{"formula": "dissociative electron ionisation of an isolated SeOCl molecule giving neutral SeO, Cl⁺ and 2 outgoing electrons", "xc": "CCSD(T)//ωB97X-D3(BJ)", "remark": "not checked against measurements", "minimum energy thermochemically required for the reaction at 0 K [eV]": 15.14}
{"formula": "gas-phase reaction e + Mo(CO)₅ → CO⁺ + Mo(CO)₄ + 2e", "xc": "B2GP-PLYP-D3(BJ)//ωB97X-D3(BJ)", "remark": "not checked against measurements", "minimum energy thermochemically required for the reaction at 0 K [eV]": 15.70}
{"formula": "the gas-phase dissociative electron attachment e⁻ + CuH(dmap) → Cu(dmap) + H⁻", "case": "dmap: 1-dimethylamino-2-propoxo", "xc": "ωB97M-V//ωB97X-D3(BJ)", "remark": "not checked against measurements", "minimum energy thermochemically required for the reaction at 0 K [eV]": 1.54}
{"formula": "gas-phase reaction e + Fe(C₂H₄)(CO)₄ → CO⁺ + Fe(C₂H₄)(CO)₃ + 2e", "xc": "PBE0-D3(BJ)//ωB97X-D3(BJ)", "remark": "not checked against measurements; the double hybrid and the other functionals disagree; a ground state's spin is unsure", "minimum energy thermochemically required for the reaction at 0 K [eV]": 15.39}
{"formula": "gas-phase dissociative electron attachment e⁻ + Ta(NtBu)(OH)2 → Ta(OH)2⁻ + NtBu", "xc": "PBE0-D3(BJ)//ωB97X-D3(BJ)", "remark": "not checked against measurements", "minimum energy thermochemically required for the reaction at 0 K [eV]": 5.30}
{"formula": "gas-phase ion-pair formation e⁻ + Mg(OMe) → Mg⁺ + OCH3⁻ + e⁻", "xc": "B2GP-PLYP-D3(BJ)//ωB97X-D3(BJ)", "remark": "not checked against measurements", "minimum energy thermochemically required for the reaction at 0 K [eV]": 8.59}
{"formula": "the gas-phase dissociative ionization e⁻ + AsCl2Br → AsClBr⁺ + Cl + 2 e⁻", "xc": "r2SCAN-D4//ωB97X-D3(BJ)", "remark": "not checked against measurements", "minimum energy thermochemically required for the reaction at 0 K [eV]": 11.67}
{"formula": "gas-phase dissociative electron attachment e⁻ + CF2=CFCH=CH2 → CH2CHCCF2⁻ + F", "case": "parent molecule: 1,1,2-trifluoro-1,3-butadiene", "xc": "PBE0-D3(BJ)//ωB97X-D3(BJ)", "remark": "not checked against measurements", "minimum energy thermochemically required for the reaction at 0 K [eV]": 3.13}
{"formula": "the gas-phase dissociative electron attachment e⁻ + MoF3Cl → MoF3⁻ + Cl", "xc": "B2GP-PLYP-D3(BJ)//ωB97X-D3(BJ)", "remark": "not checked against measurements; a ground state's spin is unsure", "minimum energy thermochemically required for the reaction at 0 K [eV]": 2.08}
{"formula": "dissociative electron ionisation of an isolated CuCl(C₂H₄) molecule giving neutral Cu(C₂H₄), Cl⁺ and 2 outgoing electrons", "xc": "CCSD(T)//ωB97X-D3(BJ)", "remark": "not checked against measurements", "minimum energy thermochemically required for the reaction at 0 K [eV]": 18.17}
{"formula": "gas-phase dissociative ionization e⁻ + Ti(NEtMe)3 → Ti(NEtMe)2⁺ (rearranged) + NEtMe + 2 e⁻", "xc": "r2SCAN-D4//ωB97X-D3(BJ)", "remark": "not checked against measurements", "minimum energy thermochemically required for the reaction at 0 K [eV]": 8.58}
{"formula": "Br-atom loss on electron ionization of gaseous SiHF₂Br (products: SiHF₂⁺ + Br + 2 e⁻)", "xc": "ωB97M-V//ωB97X-D3(BJ)", "remark": "not checked against measurements", "minimum energy thermochemically required for the reaction at 0 K [eV]": 12.48}
{"formula": "gas-phase dissociative electron attachment e⁻ + Ti(OtBu)3 → Ti(OtBu)2 + OtBu⁻", "xc": "PBE0-D3(BJ)//ωB97X-D3(BJ)", "remark": "not checked against measurements", "minimum energy thermochemically required for the reaction at 0 K [eV]": 2.96}
{"formula": "dissociative electron ionisation of an isolated RuO₂F₂ molecule giving neutral RuOF₂, O⁺ and 2 outgoing electrons", "xc": "B2GP-PLYP-D3(BJ)//ωB97X-D3(BJ)", "remark": "not checked against measurements", "minimum energy thermochemically required for the reaction at 0 K [eV]": 17.61}
{"formula": "dissociative electron ionisation of an isolated SnF₄ molecule giving neutral SnF₃, F⁺ and 2 outgoing electrons", "xc": "ωB97M-V//ωB97X-D3(BJ)", "remark": "not checked against measurements", "minimum energy thermochemically required for the reaction at 0 K [eV]": 21.94}
{"formula": "gas-phase ion-pair formation e⁻ + InH(NMe2)2 → In(NMe2)2⁺ + H⁻ + e⁻", "xc": "ωB97M-V//ωB97X-D3(BJ)", "remark": "not checked against measurements; a ground state's spin is unsure", "minimum energy thermochemically required for the reaction at 0 K [eV]": 8.63}
{"formula": "the gas-phase dissociative ionization e⁻ + TiCl(NMe2)2 → TiCl(NMe2) + NMe2⁺ + 2 e⁻", "xc": "PBE0-D3(BJ)//ωB97X-D3(BJ)", "remark": "not checked against measurements; a ground state's spin is unsure; the ion is taken intact, though it has a lower isomer", "minimum energy thermochemically required for the reaction at 0 K [eV]": 12.10}
{"formula": "dissociative attachment of a free electron to SiOCl (gas phase, products SiO⁻ and Cl)", "xc": "ωB97M-V//ωB97X-D3(BJ)", "remark": "not checked against measurements", "minimum energy thermochemically required for the reaction at 0 K [eV]": 1.76}
{"formula": "dissociative electron attachment to gas-phase Rh(O₂CH)₂ forming O₂CH⁻ and Rh(O₂CH)", "xc": "CCSD(T)//ωB97X-D3(BJ)", "remark": "not checked against measurements", "minimum energy thermochemically required for the reaction at 0 K [eV]": 0.65}
{"formula": "gas-phase dissociative ionization e⁻ + MoMeF5 → MoF5⁺ + CH3 + 2 e⁻", "xc": "PBE0-D3(BJ)//ωB97X-D3(BJ)", "remark": "not checked against measurements", "minimum energy thermochemically required for the reaction at 0 K [eV]": 11.09}
{"formula": "gas-phase reaction e + FeF(CO)₃ → CO⁺ + FeF(CO)₂ + 2e", "xc": "PBE0-D3(BJ)//ωB97X-D3(BJ)", "remark": "not checked against measurements; a ground state's spin is unsure", "minimum energy thermochemically required for the reaction at 0 K [eV]": 14.81}
{"formula": "dissociative electron ionisation of an isolated C₂HF₅ molecule giving neutral CF₃CHF, F⁺ and 2 outgoing electrons", "case": "parent molecule: pentafluoroethane", "xc": "PBE0-D3(BJ)//ωB97X-D3(BJ)", "minimum energy thermochemically required for the reaction at 0 K [eV]": 22.31}
{"formula": "gas-phase dissociative electron attachment e⁻ + Ti(NHMe)4 → Ti(NHMe)3 + NHMe⁻", "xc": "B2GP-PLYP-D3(BJ)//ωB97X-D3(BJ)", "remark": "not checked against measurements", "minimum energy thermochemically required for the reaction at 0 K [eV]": 3.29}
{"formula": "reaction SiCl₃(NH₂)(g) + e⁻ → SiCl₃⁻(g) + NH₂(g)", "xc": "B2GP-PLYP-D3(BJ)//ωB97X-D3(BJ)", "remark": "not checked against measurements", "minimum energy thermochemically required for the reaction at 0 K [eV]": 1.77}
{"formula": "dissociative electron ionisation of an isolated RhClBr₂ molecule giving neutral RhBr₂, Cl⁺ and 2 outgoing electrons", "xc": "ωB97M-V//ωB97X-D3(BJ)", "remark": "not checked against measurements; a ground state's spin is unsure", "minimum energy thermochemically required for the reaction at 0 K [eV]": 15.08}
{"formula": "reaction SiF₂(NiPr₂)(g) + e⁻ → SiF(NiPr₂)⁺(g) + F⁻(g) + e⁻", "xc": "r2SCAN-D4//ωB97X-D3(BJ)", "remark": "not checked against measurements", "minimum energy thermochemically required for the reaction at 0 K [eV]": 9.57}
{"formula": "gas-phase dissociative electron attachment e⁻ + tBuCHO → tBu + HCO⁻", "case": "parent molecule: 2,2-dimethylpropanal", "xc": "CCSD(T)//ωB97X-D3(BJ)", "remark": "not checked against measurements", "minimum energy thermochemically required for the reaction at 0 K [eV]": 3.14}
{"formula": "the gas-phase dissociative electron attachment e⁻ + RuH(CO)2 → Ru(CO)2 + H⁻", "xc": "ωB97M-V//ωB97X-D3(BJ)", "remark": "not checked against measurements", "minimum energy thermochemically required for the reaction at 0 K [eV]": 2.05}
{"formula": "gas-phase ion-pair formation e⁻ + ZrEtCl2 → ZrCl2⁻ + C2H5⁺ + e⁻", "xc": "ωB97M-V//ωB97X-D3(BJ)", "remark": "not checked against measurements", "minimum energy thermochemically required for the reaction at 0 K [eV]": 9.44}
{"formula": "gas-phase ion-pair formation e⁻ + ZrCl3(dmp) → ZrCl2(dmp)⁺ + Cl⁻ + e⁻", "case": "dmp: 3-dimethylaminopropyl", "xc": "r2SCAN-D4//ωB97X-D3(BJ)", "remark": "not checked against measurements", "minimum energy thermochemically required for the reaction at 0 K [eV]": 6.93}
{"formula": "the gas-phase ion-pair formation e⁻ + InH(OEt) → InH⁻ + OEt⁺ (rearranged) + e⁻", "xc": "r2SCAN-D4//ωB97X-D3(BJ)", "remark": "not checked against measurements", "minimum energy thermochemically required for the reaction at 0 K [eV]": 7.85}
{"formula": "gas-phase dissociative ionization e⁻ + MnMe(CO)2 → MnMe(CO) + CO⁺ + 2 e⁻", "xc": "r2SCAN-D4//ωB97X-D3(BJ)", "remark": "not checked against measurements; a structure keeps a stray imaginary mode", "minimum energy thermochemically required for the reaction at 0 K [eV]": 14.66}